formula, case, functional, remark, thermochemical reaction threshold ΔE(0 K) [eV]
the gas-phase dissociative electron attachment e⁻ + CoCl(NH2) → Co(NH2)⁻ + Cl, -, B2GP-PLYP-D3(BJ)//ωB97X-D3(BJ), not checked against measurements; an electronic state is unsure, 3.65
the gas-phase dissociative electron attachment e⁻ + FNO → NF⁻ + O, -, PBE0-D3(BJ)//ωB97X-D3(BJ), not checked against measurements, 5.52
electron-impact ion-pair formation from gas-phase IrFCl3 giving IrCl3⁺ and F⁻, -, r2SCAN-D4//ωB97X-D3(BJ), not checked against measurements; a ground state's spin is unsure, 9.48
gas-phase dissociative electron attachment e⁻ + SrCp2 → SrCp + Cp⁻, -, ωB97M-V//ωB97X-D3(BJ), not checked against measurements, 2.12
the gas-phase dissociative electron attachment e⁻ + ReI4 → ReI3⁻ + I, -, CCSD(T)//ωB97X-D3(BJ), not checked against measurements; a large triples correction, -0.88
the gas-phase ion-pair formation e⁻ + TaOF3 → TaF3⁺ + O⁻ + e⁻, -, ωB97M-V//ωB97X-D3(BJ), not checked against measurements, 14.59
gas-phase dissociative electron attachment e⁻ + MoO2Cl2(SMe2) → MoOCl2(SMe2) + O⁻, -, B2GP-PLYP-D3(BJ)//ωB97X-D3(BJ), not checked against measurements; a ground state's spin is unsure, 4.48
"gas-phase electron–MoO2S collision process yielding the MoO2⁺ fragment ion, a neutral S atom and 2 free electrons", -, B2GP-PLYP-D3(BJ)//ωB97X-D3(BJ), not checked against measurements; spin-contaminated, 13.08
the gas-phase dissociative ionization e⁻ + TeMe2 → TeMe⁺ + CH3 + 2 e⁻, -, CCSD(T)//ωB97X-D3(BJ), not checked against measurements, 10.52
gas-phase dissociative ionization e⁻ + GeH2Et → GeHEt⁺ + H + 2 e⁻, -, r2SCAN-D4//ωB97X-D3(BJ), not checked against measurements, 10.57
the gas-phase dissociative electron attachment e⁻ + GaH3(thf) → GaH2(thf) + H⁻, thf: tetrahydrofuran, ωB97M-V//ωB97X-D3(BJ), not checked against measurements, 2.77
the gas-phase dissociative ionization e⁻ + InH2(NMe2) → InH2⁺ + NMe2 + 2 e⁻, -, ωB97M-V//ωB97X-D3(BJ), not checked against measurements, 9.36